In1 La2 Rh1 Zn1 [#11] | r²SCAN | 5d orbital population per La atom (occupied states): 2.2 | EF-referenced center of mass of the occupied La 5d partial DOS: -2.01 eV | 4f orbital population per La atom (occupied states): 0.2 | EF-referenced center of mass of the occupied La 4f partial DOS: -1.66 eV | 4d orbital population per Rh atom (occupied states): 8.4 | EF-referenced center of mass of the occupied Rh 4d partial DOS: -2.45 eV
Na3 O9 P2 Sb1 [#19] | r²SCAN | EFG tensor eigenvalue Vzz for Sb: -8.62 ×10²¹ V/m² | antimony electric field gradient (EFG) asymmetry parameter: 0.18 | absolute value of the nuclear quadrupole coupling constant of antimony: 113 MHz | maximum antimony nuclear quadrupole resonance (NQR) frequency: 33.7 MHz